cubic perovskite TiPbO<sub>3</sub>, started as Pm-3m / hybrid DFT (HSE06) / calculated E<sub>g</sub>^dir 2.665 eV
AsGa<sub>3</sub>N<sub>4</sub> (P3m1, no. 156) / GW (G0W0@PBE) / calculated E<sub>g</sub>^dir 0.980 eV
Al<sub>2</sub>In<sub>2</sub>YN<sub>5</sub> (Cm, no. 8), +2% uniaxial strain along [010] / HSE06@PBE / calculated E<sub>g</sub>^dir 2.357 eV
ordered RbCl<sub>0.6</sub>Br<sub>0.4</sub> (Immm, no. 71), on the lattice of K5Cl3Br2 / DFT-PBEsol / calculated E<sub>g</sub>^dir 4.721 eV